Calculated properties

| Formula | Symmetry | Functional | ΔE_f [eV atom⁻¹] |
|---|---|---|---|
| ZnAl2S4 | P1, No. 1 | DFT-r2SCAN | -1.15 |
| Sc2CO | I41/amd, No. 141 | DFT-r2SCAN | -2.15 |
| PtCdSb | F-43m, No. 216 | DFT-r2SCAN | -0.41 |
| PbGeS2 | P21, No. 4 | r2SCAN+rVV10 | -0.48 |